Simulation summary

compound, symmetry, case, functional, remark, electron effective mass m* [m_0]
orthorhombic ordered Hf₀.₂₅Zr₀.₂₅Ti₀.₅O₂, "C222, orthorhombic", under uniaxial strain of -3% in the [010] direction, r²SCAN, -, 0.78
trigonal BeZnS₂, "P3m1, trigonal", -, GGA-PBE, doubtful, 0.25
CuGaAsCl, I212121, at 8 GPa, GGA-PBE, -, 0.14
θ-aluminium oxide, "C2/m, monoclinic", -, GGA-PBE, -, 0.38
TlGaSeTe, Fmmm, -, PW91, -, 0.53
YGa3Al2N6, Cm, -, r²SCAN, -, 0.23
LaScSi2O7, C2, -, GGA-PBE, -, 2.18
monoclinic ordered Mg₁.₅Zn₁.₅Al₂N₄, "C2, monoclinic", under uniaxial strain of +1.5% in the [010] direction, GGA-PBEsol, -, 0.22
orthorhombic Pt₃ZnO₆, "Cmmm, orthorhombic", -, GGA-PBEsol, doubtful, 1.40
hexagonal Sc₂F₃Cl₃, "P6̄m2, hexagonal", lattice fixed to that of Lu₂F₃Cl₃, r2SCAN+rVV10, -, 1.51
InGa5P6, P3m1, -, GGA-PBEsol, -, 0.18
tetragonal Sr₂ScNbO₆, "I4/m, tetragonal", under uniaxial strain of +1.5% in the [100] direction, LAK, doubtful: the result may have an error that comes from the set-up or the analysis, 0.84
MgZnCl4, C2/m, -1.6% biaxial strain in the (100) plane, PBEsol+D3, doubtful, 0.41
orthorhombic ordered Hg₀.₂₅Zn₀.₇₅S₀.₅Se₀.₅, "Pmm2, orthorhombic", -, r²SCAN, -, 0.12
beta-zinc pyrovanadate, "C2/m, monoclinic", -, mBJ, -, 2.02
ordered Hf₀.₅Zr₀.₅Si₀.₅Ge₀.₅Te₄, -, "2D sheet, uniaxial Δa/a0 = -1%, with a the shortest lattice vector", optB88-vdW, -, 0.49
Ge3Sn3N8, P-6, at 10 GPa, GGA-PBE, -, 0.18
orthorhombic ZrSi₂O₆, "C222, orthorhombic", lattice fixed to that of GeSi₂O₆, PW91, -, 0.89
monoclinic ordered Hf₀.₅Zr₀.₅O₂, "Pc, monoclinic", under uniaxial strain of -0.5% in the [001] direction, GGA-PBE, "doubtful: differences from other cells or methods may come from unequal k-meshes, smearings or other settings", 1.98
In3GaSe3S, P3m1, +2.4% uniaxial strain along [11-20], PBE+D3(BJ), doubtful: the gap is so narrow that the bands may be inverted, 0.07
tetragonal Ba₂ZrPbO₆, "P4/mmm, tetragonal", "(110) biaxial strain, ε = +1%", GGA-PBE, -, 0.29
cubic ordered BaZr₀.₅Ti₀.₅O₃, "Fm3̄m, cubic", under uniaxial strain of -1.5% in the [110] direction, rev-vdW-DF2, -, 0.57
orthorhombic GaSBr, "Pmmn, orthorhombic", -, GGA-PBE, doubtful, 0.69
SnPbSSe, -, "2D sheet, in-plane strain: +1.5%, biaxial", revPBE, doubtful, 0.19
cubic ordered GeZr₀.₅Ti₀.₅O₃, "Fm3̄m, cubic", -, SCAN, -, 0.29
rhombohedral K₅CuSb₂, "R3̄m, rhombohedral", -, vdW-DF-cx, -, 0.20
ilmenite magnesium metastannate, -, external pressure of 2.5 GPa, r²SCAN, -, 0.32
MgZn2S2Se, P3m1, -, vdW-DF-C09, -, 0.16
ScInSi2O7, C2, +1% biaxial strain in the (010) plane, GGA-PBEsol, -, 0.51
Li2AgAl3O6, C2/m, -0.8% biaxial strain in the (001) plane, GGA-PBE, -, 0.46
trigonal ordered GaTe₀.₂₅Se₀.₇₅, "P3m1, trigonal", under uniaxial strain of -0.5% in the [0001] direction, r2SCAN+D3(BJ), -, 0.12
rhombohedral CsAuC₂N₂, "R3̄, rhombohedral", -, LAK, -, 0.72